DFT results

Au-for-Ta substitution in amorphous Ta<sub>4</sub>N, site average
functional: DFT-r2SCAN
remark: a learned potential made the glass
Bader charge of Au: -1.28 e
Bader volume of Au: 21.8 Å³
magnetic moment of Au: 0 μB
distance from Au to its nearest atom: 2.50 Å

gold interstitial in amorphous Al<sub>2</sub>O<sub>3</sub>, charge state q = +2, lowest-energy site per supercell, averaged over supercells
functional: DFT-r2SCAN
remark: a learned potential made the glass
Bader charge of Au: 0.80 e
net spin moment: 1 μB

an extra Au atom in hydrogenated amorphous silicon nitride (SiN:H) with 20% H, charge +1, mean over cells
functional: DFT-r2SCAN
remark: the glass is a bond-switching model; the guest binds to a flaw of the glass in some cells
Bader charge of Au (at the start of migration): -0.68 e
net spin moment (at the start of migration): 0.0 μB
distance from Au to its nearest atom (at the start of migration): 2.11 Å
strain energy of the glass (at the start of migration): 3.17 eV